Calculated properties

Compound; Symmetry; System; Theory; Remark; Result
CsCN; R3m, #160; -; BEEF-vdW; -; hole mass (harmonic mean over directions) 2.490 m_e
C12H10Cl2CdN2O4; P-1; -; r2SCAN+D3(BJ); doubtful; hole mass (harmonic mean over directions) 1.794 m_e
CsRbLiSb; P2_1/m, #11; -; DFT-PBEsol; doubtful; hole mass (harmonic mean over directions) 1.620 m_e
IrAsTe; Pca2_1, #29; -0.75% uniaxial deformation along [010]; DFT-PBEsol; -; "hole mass (harmonic mean over directions) 0.331 m_e; median energy of the optical transitions 3.368 eV; energy relative to the unstrained cell 1.025 meV/atom; uniaxial stress, positive in tension -2.209 GPa"